Computed values

At the GLLB-SC level, ScInAlN₃ (No. 156) (under biaxial strain of -1% in the (0001) plane) shows a theoretical smallest direct gap of 3.904 eV.

At the PET-MAD-S 1.6 (machine-learned potential) level, MgHgZn₃S₅ (No. 160) (remark: without LO-TO splitting) shows a highest-frequency Γ mode without LO–TO splitting of 394 1/cm.

According to HSE06@PBE, ordered Ga₀.₅Al₀.₅As (No. 115) (under biaxial strain of -3% in the (001) plane) has a theoretical smallest direct gap of 2.115 eV.

According to AM05, CoZnO₂ (No. 115) has a net magnetization of 0.00 μB/atom.

According to DFT (PBE), nickel(II) tungstate (NiWO₄) (No. 13) (-2.4% [100] uniaxial strain) (remark: doubtful) has a harmonic mean of the directional hole effective masses of 2.325 m0.

At the HSE06@PBE level, bismuth oxyselenide (Bi₂O₂Se) (No. 139) shows a theoretical smallest direct gap of 2.077 eV.

According to MACE-MPA-0 (machine-learned potential), Ca₂Au₂Pb (No. 127) (-1% [110] uniaxial strain) has an energy difference ΔE with respect to the unstrained lattice of 0.407 meV per atom and a uniaxial stress σ (positive in tension) of -0.510 GPa.

At the PET-OMat-S (machine-learned potential) level, CuCo₃ (No. 187) shows a ΔHf of 0.07 eV per atom.

At the DFT (PBE) level, HfTi3O8 (C2/m) (-0.75% uniaxial strain along [001]) shows a cell parameter a of 9.419 angstrom, a unit-cell edge length b of 6.087 angstrom, a c-axis lattice parameter of 4.672 angstrom, a density ρ of 5.581 g/cm3, a mean NN distance of 1.974 angstrom and a shortest Ti–X distance (X in the first shell) of 1.952 angstrom.

According to DFT (LDA), TiMnS4 (P21/c) has a net magnetization of 0.24 μB/atom.

At the DFT (PBE) level, BiSbTe₃ (No. 26) shows a volume of 36.9 Å^3/atom.

According to HSE06@PBE, LiLa2RuO6 (P21/c) (-2.25% biaxial strain in the (010) plane, other dimensions held) has a net magnetization of 0.30 μB/atom.